DFT results

| compound | space group | functional | result |
|---|---|---|---|
| NbMnRuSi | F-43m | DFT-r2SCAN | mean Bader basin volume V_Bader of Nb 12.1 Å^3; mean Bader basin volume V_Bader of Mn 11.5 Å^3; mean Bader basin volume V_Bader of Ru 16.5 Å^3; mean Bader basin volume V_Bader of Si 13.1 Å^3 |
| Ge2NbNi4 | P42/mnm | DFT-r2SCAN | mean Bader basin volume V_Bader of Nb 14.8 Å^3; mean Bader basin volume V_Bader of Ni 11.3 Å^3; mean Bader basin volume V_Bader of Ge 14.3 Å^3 |
| F6K2SnZn | R-3 | DFT-r2SCAN | mean Bader basin volume V_Bader of K 19.5 Å^3; mean Bader basin volume V_Bader of Zn 8.6 Å^3; mean Bader basin volume V_Bader of Sn 18.8 Å^3; mean Bader basin volume V_Bader of F 15.6 Å^3 |
| Na3Sc2AlSe6 | C2/m | DFT-r2SCAN | mean Bader basin volume V_Bader of Na 9.5 Å^3; mean Bader basin volume V_Bader of Sc 10.8 Å^3; mean Bader basin volume V_Bader of Al 5.9 Å^3; mean Bader basin volume V_Bader of Se 35.5 Å^3 |
| GaMg4Sn3Sr2 | P-4m2 | DFT-r2SCAN | mean Bader basin volume V_Bader of Sr 22.1 Å^3; mean Bader basin volume V_Bader of Mg 8.2 Å^3; mean Bader basin volume V_Bader of Ga 35.5 Å^3; mean Bader basin volume V_Bader of Sn 52.4 Å^3 |
| AgPd3Zn12 | P4/mmm | DFT-r2SCAN | mean Bader basin volume V_Bader of Pd 17.6 Å^3; mean Bader basin volume V_Bader of Ag 17.6 Å^3; mean Bader basin volume V_Bader of Zn 12.9 Å^3 |
| Cr2Li2S6Ti | C2/m | DFT-r2SCAN | mean Bader basin volume V_Bader of Li 3.6 Å^3; mean Bader basin volume V_Bader of Cr 9.5 Å^3; mean Bader basin volume V_Bader of Ti 8.7 Å^3; mean Bader basin volume V_Bader of S 25.8 Å^3 |
| Ag2IrLa6 | P21/c | DFT-r2SCAN | mean Bader basin volume V_Bader of La 31.9 Å^3; mean Bader basin volume V_Bader of Ir 32.6 Å^3; mean Bader basin volume V_Bader of Ag 36.9 Å^3 |
| AlHf5In2 | I4/mmm | DFT-r2SCAN | mean Bader basin volume V_Bader of Hf 19.5 Å^3; mean Bader basin volume V_Bader of In 24.6 Å^3; mean Bader basin volume V_Bader of Al 20.4 Å^3 |
| BaRh5P3 | Cmcm | DFT-r2SCAN | mean Bader basin volume V_Bader of Ba 23.4 Å^3; mean Bader basin volume V_Bader of Rh 15.9 Å^3; mean Bader basin volume V_Bader of P 14.7 Å^3 |
| CrHfS6Sc2 | R3 | DFT-r2SCAN | mean Bader basin volume V_Bader of Sc 10.2 Å^3; mean Bader basin volume V_Bader of Cr 11.3 Å^3; mean Bader basin volume V_Bader of Hf 12.4 Å^3; mean Bader basin volume V_Bader of S 26.9 Å^3 |
| MgMnO4Zn2 | I-42m | r2SCAN+U | mean Bader basin volume V_Bader of Mg 5.0 Å^3; mean Bader basin volume V_Bader of Zn 10.8 Å^3; mean Bader basin volume V_Bader of Mn 11.9 Å^3; mean Bader basin volume V_Bader of O 14.8 Å^3 |
| Ba2W3O10 | C2/m | r2SCAN+U | mean Bader basin volume V_Bader of Ba 22.7 Å^3; mean Bader basin volume V_Bader of W 9.4 Å^3; mean Bader basin volume V_Bader of O 13.1 Å^3 |
| AlClK6Te4 | P63mc | r2SCAN+rVV10 | mean Bader basin volume V_Bader of K 23.4 Å^3; mean Bader basin volume V_Bader of Al 8.1 Å^3; mean Bader basin volume V_Bader of Te 59.9 Å^3; mean Bader basin volume V_Bader of Cl 36.0 Å^3 |
| Ba7Na3Pt2 | Cmmm | DFT-r2SCAN | mean Bader basin volume V_Bader of Na 54.9 Å^3; mean Bader basin volume V_Bader of Ba 49.5 Å^3; mean Bader basin volume V_Bader of Pt 49.4 Å^3 |
| Ag3As2FrK2 | R-3m | r2SCAN+rVV10 | mean Bader basin volume V_Bader of Fr 40.9 Å^3; mean Bader basin volume V_Bader of K 21.4 Å^3; mean Bader basin volume V_Bader of Ag 25.4 Å^3; mean Bader basin volume V_Bader of As 34.5 Å^3 |
| Cu4GdTl | F-43m | DFT-r2SCAN | mean Bader basin volume V_Bader of Gd 16.2 Å^3; mean Bader basin volume V_Bader of Cu 14.0 Å^3; mean Bader basin volume V_Bader of Tl 22.6 Å^3 |
| K2NaO12Pu3 | R-3m | r2SCAN+U | mean Bader basin volume V_Bader of K 21.5 Å^3; mean Bader basin volume V_Bader of Na 9.8 Å^3; mean Bader basin volume V_Bader of Pu 13.2 Å^3; mean Bader basin volume V_Bader of O 16.4 Å^3 |
| BrFeO2Sb | P21 | r2SCAN+U+rVV10 | mean Bader basin volume V_Bader of Fe 11.0 Å^3; mean Bader basin volume V_Bader of Sb 19.1 Å^3; mean Bader basin volume V_Bader of O 12.8 Å^3; mean Bader basin volume V_Bader of Br 29.9 Å^3 |
| Co6FeGe3 | P21/m | DFT-r2SCAN | mean Bader basin volume V_Bader of Fe 10.6 Å^3; mean Bader basin volume V_Bader of Co 11.2 Å^3; mean Bader basin volume V_Bader of Ge 13.1 Å^3 |
| Ca3PtSn5 | P-62m | DFT-r2SCAN | mean Bader basin volume V_Bader of Ca 15.0 Å^3; mean Bader basin volume V_Bader of Pt 27.5 Å^3; mean Bader basin volume V_Bader of Sn 32.5 Å^3 |
| NiPTa2 | P21/m | DFT-r2SCAN | mean Bader basin volume V_Bader of Ta 14.1 Å^3; mean Bader basin volume V_Bader of Ni 13.0 Å^3; mean Bader basin volume V_Bader of P 15.8 Å^3 |
| La2Ni15Rh2 | R-3m | DFT-r2SCAN | mean Bader basin volume V_Bader of La 18.9 Å^3; mean Bader basin volume V_Bader of Ni 12.1 Å^3; mean Bader basin volume V_Bader of Rh 15.1 Å^3 |
| Al2BaCu2Ga | Cmcm | DFT-r2SCAN | mean Bader basin volume V_Bader of Ba 26.2 Å^3; mean Bader basin volume V_Bader of Cu 19.3 Å^3; mean Bader basin volume V_Bader of Ga 20.8 Å^3; mean Bader basin volume V_Bader of Al 14.1 Å^3 |